Calculated properties

Crystal, Space group, Case, Theory, Remark, Result, experiment
strontium platinum hydride SrPtH2, "R-3m, no. 166", -, WC, -, CBM effective mass 0.29 m₀, -
Au2 Br3 Cl1, "Pm, no. 6", at 2 GPa, r²SCAN+D3(BJ), -, lowest zone-centre optic mode frequency (negative when imaginary) 24.96 cm-1, -
magnesium selenate, "Pmn21, no. 31", -, PBEsol, -, "lowest zone-centre optic mode frequency (negative when imaginary) 117.0 cm-1; ⟨ε_∞⟩ 3.106; average κ_L at 300 K 4.157 W/m·K; direction-averaged lattice contribution to the thermal conductivity at 300 K with every element isotopically pure 4.195 W/m·K; n_avg (long-wavelength limit, mean over directions) 1.762", -
scandium titanium nitride ScTiN, "P-6m2, no. 187", -, HISS+SOC, -, "near-Fermi-level density of states (DOS, window half-width ≈ 0.2 eV) 0.272 states/eV per atom", -
Cd3 Mg1 S2 Te2, "Fmm2, no. 42", -, PBEsol, -, computed bandgap 0.82 eV, -
Bi1 F12 Mg1 Sb1, "P1, no. 1", -, HSE06+D3(BJ), -, CBM effective mass 1.45 m₀, -
Al1 As4 B1 In2, "Amm2, no. 38", at 3 GPa, r²SCAN, -, cell volume per atom 22.1 Å3/atom, -
diamond (carbon), -, +2.25% shear strain between [001] and [110], LDA, without LO-TO splitting, top zone-centre optical mode 1352 cm-1, "unstrained C (diamond, Fd-3m): highest zone-centre phonon = 1332 cm⁻¹ (single crystal, T2g, Raman)"